Computed values

[DFT-HSE06] monoclinic HfO2 in P21/c, interstitial Mo, net spin 0 μB at charge 0 and 1 μB at charge -1, in a metastable form at charge 0 (remark: a lower electronic state was found; the host also self-traps holes; such energies were too low in their lab check): vertical luminescence energy for valence-band hole capture, initial defect charge -1 = 3.78 eV